{"compound": "orthorhombic AgGe3Te4", "space_group": "Imm2", "method": "r2SCAN+rVV10", "permittivity at 633 nm (ε1)": -6.2, "permittivity at 633 nm (ε2)": 44}
{"compound": "Ni3PtN", "space_group": "Pm-3m", "method": "DFT-r2SCAN", "permittivity at 633 nm (ε1)": -5.0, "permittivity at 633 nm (ε2)": 13}
{"compound": "tetragonal Sr2Ca2Zn", "space_group": "I4/mmm", "method": "DFT-r2SCAN", "permittivity at 633 nm (ε1)": -8.7, "permittivity at 633 nm (ε2)": 4.6}
{"compound": "orthorhombic Ba3Pt", "space_group": "Cmcm", "method": "r2SCAN+rVV10", "permittivity at 633 nm (ε1)": -4.8, "permittivity at 633 nm (ε2)": 9.8}